Within rev-vdW-DF2, Cu grown pseudomorphically on Pd(100) (remark: the same calculation in r2SCAN+rVV10 missed its lab check on wetting) is found to have a formation energy per atom of monolayer 1 relative to the unstrained bulk metal (negative = wetting) of -0.19 eV, an incremental formation energy per atom of layer 2 vs. unstrained bulk metal of -0.01 eV, a first-monolayer wetting energy per unit area relative to the bulk metal (negative = wetting) of -0.39 J/m2, an E_b per atom at 1 ML vs. free atoms (positive = bound) of 3.79 eV and a ΔE_bury per atom (first ML beneath one substrate layer) of -0.06 eV. Within rev-vdW-DF2, Ir grown pseudomorphically on Rh(100) (remark: the same calculation in r2SCAN+rVV10 missed its lab check on wetting) is found to have a formation energy per atom of monolayer 1 relative to the unstrained bulk metal (negative = wetting) of 0.21 eV, an incremental formation energy per atom of layer 2 vs. unstrained bulk metal of -0.01 eV, an incremental formation energy per atom of layer 3 vs. unstrained bulk metal of 0.02 eV, a first-monolayer wetting energy per unit area relative to the bulk metal (negative = wetting) of 0.46 J/m2, an E_b per atom at 1 ML vs. free atoms (positive = bound) of 7.50 eV and a ΔE_bury per atom (first ML beneath one substrate layer) of -0.28 eV. Ni grown pseudomorphically on Rh(100) was studied in RPBE (remark: the same calculation in r2SCAN+rVV10 missed its lab check on wetting), where its formation energy per atom of monolayer 1 relative to the unstrained bulk metal (negative = wetting) equals -0.03 eV, its incremental formation energy per atom of layer 2 vs. unstrained bulk metal equals 0.10 eV, its incremental formation energy per atom of layer 3 vs. unstrained bulk metal equals 0.07 eV, its first-monolayer wetting energy per unit area relative to the bulk metal (negative = wetting) equals -0.07 J/m2, its E_b per atom at 1 ML vs. free atoms (positive = bound) equals 4.17 eV and its ΔE_bury per atom (first ML beneath one substrate layer) equals 0.15 eV. a pseudomorphically strained Mo thin film on an adsorbate-free cubic TaN(100) substrate was studied in RPBE (remark: the same calculation in r2SCAN+rVV10 missed its lab check on wetting; depends on the slab's thickness, as the crystal is unstable; a soft, vacancy-free slab, unlike the real crystal; the slab's layers can slide, which moves energies by 0.2 eV), where its formation energy per atom of monolayer 1 relative to the unstrained bulk metal (negative = wetting) equals 1.23 eV, its first-monolayer wetting energy per unit area relative to the bulk metal (negative = wetting) equals 2.05 J/m2 and its E_b per atom at 1 ML vs. free atoms (positive = bound) equals 4.42 eV. pseudomorphic Nb on Os(0001) was studied in r2SCAN+rVV10 (remark: this method missed its lab check on wetting), where its formation energy per atom of monolayer 1 relative to the unstrained bulk metal (negative = wetting) equals -0.12 eV, its incremental formation energy per atom of layer 2 vs. unstrained bulk metal equals 0.25 eV, its incremental formation energy per atom of layer 3 vs. unstrained bulk metal equals 0.35 eV, its first-monolayer wetting energy per unit area relative to the bulk metal (negative = wetting) equals -0.30 J/m2, its E_b per atom at 1 ML vs. free atoms (positive = bound) equals 6.88 eV and its ΔE_bury per atom (first ML beneath one substrate layer) equals 0.23 eV. Cu grown pseudomorphically on Al(110) was studied in RPBE (remark: the same calculation in r2SCAN+rVV10 missed its lab check on wetting), where its formation energy per atom of monolayer 1 relative to the unstrained bulk metal (negative = wetting) equals -0.21 eV, its first-monolayer wetting energy per unit area relative to the bulk metal (negative = wetting) equals -0.29 J/m2, its E_b per atom at 1 ML vs. free atoms (positive = bound) equals 3.25 eV and its ΔE_bury per atom (first ML beneath one substrate layer) equals 0.15 eV. Within r2SCAN+rVV10, V grown pseudomorphically on Ir(100) (remark: this method missed its lab check on wetting) is found to have a formation energy per atom of monolayer 1 relative to the unstrained bulk metal (negative = wetting) of -0.72 eV, an incremental formation energy per atom of layer 2 vs. unstrained bulk metal of -0.03 eV, an incremental formation energy per atom of layer 3 vs. unstrained bulk metal of 0.27 eV, a first-monolayer wetting energy per unit area relative to the bulk metal (negative = wetting) of -1.58 J/m2, an E_b per atom at 1 ML vs. free atoms (positive = bound) of 5.63 eV and a ΔE_bury per atom (first ML beneath one substrate layer) of -0.85 eV. a coherently strained Mg film on bare TaC(100) was studied in RPBE (remark: the same calculation in r2SCAN+rVV10 missed its lab check on wetting), where its formation energy per atom of monolayer 1 relative to the unstrained bulk metal (negative = wetting) equals -0.08 eV, its incremental formation energy per atom of layer 2 vs. unstrained bulk metal equals -0.02 eV, its incremental formation energy per atom of layer 3 vs. unstrained bulk metal equals 0.04 eV, its first-monolayer wetting energy per unit area relative to the bulk metal (negative = wetting) equals -0.12 J/m2 and its E_b per atom at 1 ML vs. free atoms (positive = bound) equals 1.41 eV. Within RPBE, pseudomorphic Mg on TiN(111), with a full layer of O in the places of the next N (remark: the same calculation in r2SCAN+rVV10 missed its lab check on wetting; an idealized termination) is found to have a formation energy per atom of monolayer 1 relative to the unstrained bulk metal (negative = wetting) of -0.04 eV, an incremental formation energy per atom of layer 2 vs. unstrained bulk metal of 0.04 eV, an incremental formation energy per atom of layer 3 vs. unstrained bulk metal of 0.08 eV, a first-monolayer wetting energy per unit area relative to the bulk metal (negative = wetting) of -0.08 J/m2 and an E_b per atom at 1 ML vs. free atoms (positive = bound) of 1.37 eV. Ni grown pseudomorphically on Ag(110) was studied in PBEsol (remark: the same calculation in r2SCAN+rVV10 missed its lab check on wetting), where its formation energy per atom of monolayer 1 relative to the unstrained bulk metal (negative = wetting) equals 1.22 eV, its first-monolayer wetting energy per unit area relative to the bulk metal (negative = wetting) equals 1.68 J/m2, its E_b per atom at 1 ML vs. free atoms (positive = bound) equals 4.24 eV and its ΔE_bury per atom (first ML beneath one substrate layer) equals -0.22 eV. a pseudomorphically strained V thin film on an adsorbate-free cubic TaN(100) substrate was studied in PBEsol (remark: the same calculation in r2SCAN+rVV10 missed its lab check on wetting; depends on the slab's thickness, as the crystal is unstable; a soft, vacancy-free slab, unlike the real crystal; the slab's layers can slide, which moves energies by 0.2 eV), where its formation energy per atom of monolayer 1 relative to the unstrained bulk metal (negative = wetting) equals 0.65 eV, its incremental formation energy per atom of layer 2 vs. unstrained bulk metal equals -0.64 eV and its first-monolayer wetting energy per unit area relative to the bulk metal (negative = wetting) equals 1.08 J/m2. pseudomorphic Pt on bare ZrN(100) was studied in PBEsol (remark: the same calculation in r2SCAN+rVV10 missed its lab check on wetting; includes a change of the substrate itself), where its formation energy per atom of monolayer 1 relative to the unstrained bulk metal (negative = wetting) equals 1.17 eV, its incremental formation energy per atom of layer 2 vs. unstrained bulk metal equals -0.10 eV and its first-monolayer wetting energy per unit area relative to the bulk metal (negative = wetting) equals 1.78 J/m2. V grown pseudomorphically on Cu(110) was studied in PBEsol (remark: the same calculation in r2SCAN+rVV10 missed its lab check on wetting), where its formation energy per atom of monolayer 1 relative to the unstrained bulk metal (negative = wetting) equals 1.11 eV, its incremental formation energy per atom of layer 2 vs. unstrained bulk metal equals -0.09 eV, its first-monolayer wetting energy per unit area relative to the bulk metal (negative = wetting) equals 1.98 J/m2 and its ΔE_bury per atom (first ML beneath one substrate layer) equals -0.51 eV. Within rev-vdW-DF2, Rh grown pseudomorphically on V(100) (remark: the same calculation in r2SCAN+rVV10 missed its lab check on wetting) is found to have a formation energy per atom of monolayer 1 relative to the unstrained bulk metal (negative = wetting) of -1.18 eV, an incremental formation energy per atom of layer 2 vs. unstrained bulk metal of 0.84 eV, an incremental formation energy per atom of layer 3 vs. unstrained bulk metal of 0.09 eV, a first-monolayer wetting energy per unit area relative to the bulk metal (negative = wetting) of -2.13 J/m2, an E_b per atom at 1 ML vs. free atoms (positive = bound) of 7.29 eV and a ΔE_bury per atom (first ML beneath one substrate layer) of 0.57 eV. pseudomorphic Pd on a MoS2 monolayer was studied in PBEsol (remark: the same calculation in r2SCAN+rVV10 missed its lab check on wetting), where its formation energy per atom of monolayer 1 relative to the unstrained bulk metal (negative = wetting) equals 1.19 eV, its incremental formation energy per atom of layer 2 vs. unstrained bulk metal equals 0.53 eV, its incremental formation energy per atom of layer 3 vs. unstrained bulk metal equals 0.25 eV, its first-monolayer wetting energy per unit area relative to the bulk metal (negative = wetting) equals 2.23 J/m2 and its E_b per atom at 1 ML vs. free atoms (positive = bound) equals 3.26 eV. Within rev-vdW-DF2, Zn grown pseudomorphically on Cu(111) (remark: the same calculation in r2SCAN+rVV10 missed its lab check on wetting) is found to have a formation energy per atom of monolayer 1 relative to the unstrained bulk metal (negative = wetting) of -0.32 eV, an incremental formation energy per atom of layer 2 vs. unstrained bulk metal of -0.07 eV, an incremental formation energy per atom of layer 3 vs. unstrained bulk metal of 0.06 eV, a first-monolayer wetting energy per unit area relative to the bulk metal (negative = wetting) of -0.91 J/m2, an E_b per atom at 1 ML vs. free atoms (positive = bound) of 1.43 eV and a ΔE_bury per atom (first ML beneath one substrate layer) of 0.28 eV. pseudomorphic Cu on Mo(110) was studied in rev-vdW-DF2 (remark: the same calculation in r2SCAN+rVV10 missed its lab check on wetting), where its formation energy per atom of monolayer 1 relative to the unstrained bulk metal (negative = wetting) equals -0.25 eV, its incremental formation energy per atom of layer 2 vs. unstrained bulk metal equals 0.10 eV, its incremental formation energy per atom of layer 3 vs. unstrained bulk metal equals 0.15 eV, its first-monolayer wetting energy per unit area relative to the bulk metal (negative = wetting) equals -0.57 J/m2, its E_b per atom at 1 ML vs. free atoms (positive = bound) equals 3.85 eV and its ΔE_bury per atom (first ML beneath one substrate layer) equals 1.11 eV. pseudomorphic W on TiN(111), with a full layer of O in the places of the next N was studied in r2SCAN+rVV10 (remark: this method missed its lab check on wetting; an idealized termination), where its formation energy per atom of monolayer 1 relative to the unstrained bulk metal (negative = wetting) equals 2.67 eV, its incremental formation energy per atom of layer 2 vs. unstrained bulk metal equals -0.01 eV, its incremental formation energy per atom of layer 3 vs. unstrained bulk metal equals 0.72 eV, its first-monolayer wetting energy per unit area relative to the bulk metal (negative = wetting) equals 5.54 J/m2 and its E_b per atom at 1 ML vs. free atoms (positive = bound) equals 5.68 eV. pseudomorphic V on bare TaC(100) was studied in rev-vdW-DF2 (remark: the same calculation in r2SCAN+rVV10 missed its lab check on wetting), where its formation energy per atom of monolayer 1 relative to the unstrained bulk metal (negative = wetting) equals 0.89 eV, its incremental formation energy per atom of layer 2 vs. unstrained bulk metal equals -0.62 eV, its incremental formation energy per atom of layer 3 vs. unstrained bulk metal equals -0.07 eV and its first-monolayer wetting energy per unit area relative to the bulk metal (negative = wetting) equals 1.44 J/m2. pseudomorphic W on bare MgO(100) was studied in r2SCAN+rVV10 (remark: this method missed its lab check on wetting), where its formation energy per atom of monolayer 1 relative to the unstrained bulk metal (negative = wetting) equals 3.71 eV, its incremental formation energy per atom of layer 2 vs. unstrained bulk metal equals 0.09 eV, its incremental formation energy per atom of layer 3 vs. unstrained bulk metal equals 0.60 eV, its first-monolayer wetting energy per unit area relative to the bulk metal (negative = wetting) equals 6.76 J/m2 and its E_b per atom at 1 ML vs. free atoms (positive = bound) equals 4.64 eV. Ir grown pseudomorphically on Re(0001) was studied in r2SCAN+rVV10 (remark: this method missed its lab check on wetting), where its formation energy per atom of monolayer 1 relative to the unstrained bulk metal (negative = wetting) equals -0.60 eV, its incremental formation energy per atom of layer 2 vs. unstrained bulk metal equals 0.27 eV, its incremental formation energy per atom of layer 3 vs. unstrained bulk metal equals -0.02 eV, its first-monolayer wetting energy per unit area relative to the bulk metal (negative = wetting) equals -1.47 J/m2, its E_b per atom at 1 ML vs. free atoms (positive = bound) equals 8.18 eV and its ΔE_bury per atom (first ML beneath one substrate layer) equals 0.39 eV. a coherently strained Ta film on bare TaC(100) was studied in rev-vdW-DF2 (remark: the same calculation in r2SCAN+rVV10 missed its lab check on wetting), where its formation energy per atom of monolayer 1 relative to the unstrained bulk metal (negative = wetting) equals 0.74 eV, its incremental formation energy per atom of layer 2 vs. unstrained bulk metal equals 0.01 eV, its incremental formation energy per atom of layer 3 vs. unstrained bulk metal equals -0.24 eV, its first-monolayer wetting energy per unit area relative to the bulk metal (negative = wetting) equals 1.19 J/m2 and its E_b per atom at 1 ML vs. free atoms (positive = bound) equals 7.52 eV. a coherently strained Ru film on clean Ta-terminated θ-TaN(0001) was studied in rev-vdW-DF2 (remark: the same calculation in r2SCAN+rVV10 missed its lab check on wetting), where its formation energy per atom of monolayer 1 relative to the unstrained bulk metal (negative = wetting) equals -0.36 eV, its incremental formation energy per atom of layer 2 vs. unstrained bulk metal equals 0.61 eV, its incremental formation energy per atom of layer 3 vs. unstrained bulk metal equals 0.27 eV, its first-monolayer wetting energy per unit area relative to the bulk metal (negative = wetting) equals -0.78 J/m2 and its E_b per atom at 1 ML vs. free atoms (positive = bound) equals 7.52 eV. Within PBEsol, pseudomorphic Fe on Au(100) (remark: the same calculation in r2SCAN+rVV10 missed its lab check on wetting) is found to have a formation energy per atom of monolayer 1 relative to the unstrained bulk metal (negative = wetting) of 1.19 eV, an incremental formation energy per atom of layer 2 vs. unstrained bulk metal of -0.06 eV, an incremental formation energy per atom of layer 3 vs. unstrained bulk metal of 0.03 eV, a first-monolayer wetting energy per unit area relative to the bulk metal (negative = wetting) of 2.29 J/m2, an E_b per atom at 1 ML vs. free atoms (positive = bound) of 4.47 eV and a ΔE_bury per atom (first ML beneath one substrate layer) of -0.90 eV. Ru grown pseudomorphically on Cu(110) was studied in PBEsol (remark: the same calculation in r2SCAN+rVV10 missed its lab check on wetting), where its formation energy per atom of monolayer 1 relative to the unstrained bulk metal (negative = wetting) equals 1.48 eV, its incremental formation energy per atom of layer 2 vs. unstrained bulk metal equals -0.10 eV, its incremental formation energy per atom of layer 3 vs. unstrained bulk metal equals 0.55 eV, its first-monolayer wetting energy per unit area relative to the bulk metal (negative = wetting) equals 2.63 J/m2, its E_b per atom at 1 ML vs. free atoms (positive = bound) equals 6.29 eV and its ΔE_bury per atom (first ML beneath one substrate layer) equals -0.61 eV. Within RPBE, V grown pseudomorphically on Zn(0001) (remark: the same calculation in r2SCAN+rVV10 missed its lab check on wetting) is found to have a formation energy per atom of monolayer 1 relative to the unstrained bulk metal (negative = wetting) of 1.15 eV, an incremental formation energy per atom of layer 2 vs. unstrained bulk metal of -0.08 eV, an incremental formation energy per atom of layer 3 vs. unstrained bulk metal of 0.11 eV, a first-monolayer wetting energy per unit area relative to the bulk metal (negative = wetting) of 2.97 J/m2, an E_b per atom at 1 ML vs. free atoms (positive = bound) of 3.68 eV and a ΔE_bury per atom (first ML beneath one substrate layer) of -0.59 eV. a pseudomorphically strained Co thin film on an adsorbate-free cubic TaN(100) substrate was studied in RPBE (remark: the same calculation in r2SCAN+rVV10 missed its lab check on wetting; depends on the slab's thickness, as the crystal is unstable; includes a change of the substrate itself; a soft, vacancy-free slab, unlike the real crystal; the slab's layers can slide, which moves energies by 0.2 eV), where its formation energy per atom of monolayer 1 relative to the unstrained bulk metal (negative = wetting) equals 0.74 eV, its incremental formation energy per atom of layer 2 vs. unstrained bulk metal equals -0.12 eV, its first-monolayer wetting energy per unit area relative to the bulk metal (negative = wetting) equals 1.23 J/m2 and its E_b per atom at 1 ML vs. free atoms (positive = bound) equals 3.62 eV. Zn grown pseudomorphically on Ta(100) was studied in r2SCAN+rVV10 (remark: this method missed its lab check on wetting), where its formation energy per atom of monolayer 1 relative to the unstrained bulk metal (negative = wetting) equals -0.75 eV, its incremental formation energy per atom of layer 2 vs. unstrained bulk metal equals -0.08 eV, its incremental formation energy per atom of layer 3 vs. unstrained bulk metal equals 0.04 eV, its first-monolayer wetting energy per unit area relative to the bulk metal (negative = wetting) equals -1.10 J/m2, its E_b per atom at 1 ML vs. free atoms (positive = bound) equals 2.43 eV and its ΔE_bury per atom (first ML beneath one substrate layer) equals 1.51 eV. Within RPBE, pseudomorphic Ti on Pd(111) (remark: the same calculation in r2SCAN+rVV10 missed its lab check on wetting; the slab's magnetism may be an artefact) is found to have a formation energy per atom of monolayer 1 relative to the unstrained bulk metal (negative = wetting) of -0.18 eV, an incremental formation energy per atom of layer 2 vs. unstrained bulk metal of -0.09 eV, an incremental formation energy per atom of layer 3 vs. unstrained bulk metal of 0.14 eV, a first-monolayer wetting energy per unit area relative to the bulk metal (negative = wetting) of -0.42 J/m2 and an E_b per atom at 1 ML vs. free atoms (positive = bound) of 4.99 eV. a coherently strained Mo film on bare TiN(100) was studied in RPBE (remark: the same calculation in r2SCAN+rVV10 missed its lab check on wetting), where its formation energy per atom of monolayer 1 relative to the unstrained bulk metal (negative = wetting) equals 1.66 eV, its incremental formation energy per atom of layer 2 vs. unstrained bulk metal equals -0.15 eV, its incremental formation energy per atom of layer 3 vs. unstrained bulk metal equals 0.31 eV, its first-monolayer wetting energy per unit area relative to the bulk metal (negative = wetting) equals 2.98 J/m2 and its E_b per atom at 1 ML vs. free atoms (positive = bound) equals 3.99 eV. a coherently strained V film on bare TiC(100) was studied in rev-vdW-DF2 (remark: the same calculation in r2SCAN+rVV10 missed its lab check on wetting), where its formation energy per atom of monolayer 1 relative to the unstrained bulk metal (negative = wetting) equals 0.99 eV, its incremental formation energy per atom of layer 2 vs. unstrained bulk metal equals -0.38 eV, its incremental formation energy per atom of layer 3 vs. unstrained bulk metal equals -0.21 eV and its first-monolayer wetting energy per unit area relative to the bulk metal (negative = wetting) equals 1.69 J/m2. Within r2SCAN+rVV10, a coherently strained Cu film on clean Ta-terminated θ-TaN(0001) (remark: this method missed its lab check on wetting; the slab's magnetism may be an artefact) is found to have a formation energy per atom of monolayer 1 relative to the unstrained bulk metal (negative = wetting) of -0.28 eV, an incremental formation energy per atom of layer 2 vs. unstrained bulk metal of 0.12 eV, an incremental formation energy per atom of layer 3 vs. unstrained bulk metal of 0.37 eV, a first-monolayer wetting energy per unit area relative to the bulk metal (negative = wetting) of -0.61 J/m2 and an E_b per atom at 1 ML vs. free atoms (positive = bound) of 4.42 eV.